First-principles data

Formula & Space group & Method & Result \\
\hline
Hf3Cu2In3 & P-62m & r²SCAN & maximum ρλ over the transport axes 24.8 ×10⁻¹⁶ Ω m² \\
Sr3Rh2Bi4 & C2/m & r2SCAN+rVV10 & colour parameter L* 74; CIE 1976 a* coordinate 1; colour coordinate b* 6; C*ab 6 \\
La3Cu4Au2 & C2/m & r²SCAN & imaginary part of the interband dielectric function at 3 eV 8.9; imaginary part of the interband dielectric function at 5 eV 5.0 \\
K3(HF)2(HSO4)(SO4) & C2 & r²SCAN & occupation n_2p per O atom 4.9; O 2p-band center vs. VBM (occupied states) -2.55 eV; occupation n_2p per F atom 5.7; F 2p-band center vs. VBM (occupied states) -3.34 eV \\